Simulation summary

bare alpha-Al2O3 (0001), surface Al atom (bonded to 3 O, and to Cl of the adsorbate; 0.6 Å above the adsorbate-free surface's top heavy atom; one of 3 alike) beside reacted PCl3 (split into P (on O) and 3 × Cl (on Al)), at a coverage of 0.73/nm² / PBEsol ΔSCF on r2SCAN+rVV10 geometries (remark: its lab check passed, but had no case like this; its calibration, in a metal, may not carry over; other products may be lower) / Al 2p3/2 core-electron binding energy (CEBE) from the adsorbate-free substrate's vacuum level on a scale anchored to one measured line 78.65 eV